Simulation summary

Rh₂In₂Sn [P3̄m1, no. 164] ((0001) in-plane biaxial strain of -1.5%) was studied in r2SCAN (remark: without LO-TO splitting), where its top zone-centre optical mode equals 210 cm⁻¹.
Within HSE06, BaCuIn₃ [I4̄m2, no. 119] (remark: without LO-TO splitting) is found to have a top zone-centre optical mode of 163 cm⁻¹.
Within HSE06+D3(BJ), AsN2F5 [Immm] (remark: without LO-TO splitting) is found to have a top zone-centre optical mode of 2477 cm⁻¹.
Within r²SCAN+rVV10, PbAt₂ [P6₃mc, no. 186] (uniaxial ε_[112̄0] = +2.4%, ε⊥ = 0) (remark: without LO-TO splitting) is found to have a top zone-centre optical mode of 108 cm⁻¹.
Within r2SCAN, Sr₂SbBr [R3̄m, no. 166] (remark: without LO-TO splitting) is found to have a top zone-centre optical mode of 139 cm⁻¹.
Ca₄SbTe₂Cl [I4/mmm, no. 139] was studied in PBEsol (remark: without LO-TO splitting), where its top zone-centre optical mode equals 192 cm⁻¹.
Au₃CuAg₂ [C2/m, no. 12] (uniaxially strained by +1.5% along [010]) was studied in r2SCAN (remark: without LO-TO splitting), where its top zone-centre optical mode equals 169 cm⁻¹.
Within PET-OMAD-S (machine-learned potential), ordered Ge₀.₅Si₀.₅O₂ [Cmmm, no. 65] (remark: without LO-TO splitting) is found to have a top zone-centre optical mode of 862 cm⁻¹.
Al₃InPAsSb₂ [Amm2, no. 38] was studied in PBEsol+D3(BJ)-ATM (remark: without LO-TO splitting), where its top zone-centre optical mode equals 396 cm⁻¹.
ZrFeRhGa [F4̄3m, no. 216] was studied in BLYP (remark: without LO-TO splitting), where its top zone-centre optical mode equals 197 cm⁻¹.
AuCu4 [I4/mmm] was studied in HSE06 (remark: without LO-TO splitting), where its top zone-centre optical mode equals 212 cm⁻¹.
Within PBEsol, Cs₅AgCl₄ [I4/mmm, no. 139] (uniaxial ε_[001] = +1.6%, ε⊥ = 0) (remark: without LO-TO splitting) is found to have a top zone-centre optical mode of 126 cm⁻¹.
TaWS₂Se₂ [P3m1, no. 156] ((0001) in-plane biaxial strain of +2%) was studied in r²SCAN+D3(BJ) (remark: without LO-TO splitting), where its top zone-centre optical mode equals 400 cm⁻¹.
CuSbS [Pmn2₁, no. 31] was studied in LDA (remark: without LO-TO splitting), where its top zone-centre optical mode equals 319 cm⁻¹.
Within PBEsol, Ca₃AlAsO₃ [P6₃/mmc, no. 194] (remark: without LO-TO splitting) is found to have a top zone-centre optical mode of 960 cm⁻¹.
Within SG4, AlB₄P₃As₂ [R3m, no. 160] (at 6 GPa) (remark: without LO-TO splitting) is found to have a top zone-centre optical mode of 794 cm⁻¹.
Within MACE-MPA-0 (machine-learned potential), WNi₈ [I4/mmm, no. 139] (remark: without LO-TO splitting) is found to have a top zone-centre optical mode of 255 cm⁻¹.
TiAgZn [P6̄m2, no. 187] was studied in r2SCAN (remark: without LO-TO splitting), where its top zone-centre optical mode equals 205 cm⁻¹.
Within Stillinger-Weber (force field), Cd2HgZnS4 [R3m] (+1% uniaxial strain along [1-100]) (remark: without LO-TO splitting) is found to have a top zone-centre optical mode of 440 cm⁻¹.
MgZr₃ [I4/mmm, no. 139] was studied in r2SCAN (remark: without LO-TO splitting), where its top zone-centre optical mode equals 268 cm⁻¹.
Within PBEsol, Ca₃Al₂As₄ [C2/c, no. 15] (remark: without LO-TO splitting) is found to have a top zone-centre optical mode of 363 cm⁻¹.
AgMn₂GaSe₄ [I4̄2m, no. 121] (lattice fixed to that of AgCd₂GaSe₄) was studied in PET-OMat-S+D3(BJ) (machine-learned potential) (remark: without LO-TO splitting), where its top zone-centre optical mode equals 213 cm⁻¹.
In₄SnO₈ [C2/m, no. 12] (uniaxially strained by -2.4% along [001]) was studied in PBEsol (remark: without LO-TO splitting), where its top zone-centre optical mode equals 695 cm⁻¹.
Within r2SCAN, InAlPSb [Pmm2, no. 25] (at 1 GPa) (remark: without LO-TO splitting) is found to have a top zone-centre optical mode of 375 cm⁻¹.